r2SCAN molecular dynamics predicts that the recoil ejection of In from the surface of (110) face of In0.5Ga0.5As with no adsorbed species (kick along the outward normal to the In atom, which has 3 In-As bonds to the surface and lies 0.71 Å below the highest atom, 1.46 nm² cell at 0 K, one trajectory after a recoil of 6.059 eV) has a highest force resisting the escape of In from the surface of 2.15 eV/Å, an upward displacement of the In atom at maximum force of 0.97 Å, an outgoing angle θ_out measured from the normal as the In gets clear of the surface of 5 deg, a kinetic energy of the outgoing indium atom transverse to the surface normal as it comes free of 0.01 eV, an Ek(slab) when the In gets clear of the surface of 0.69 eV and a maximum slab-atom displacement d_max as the In clears the surface of 0.68 Å.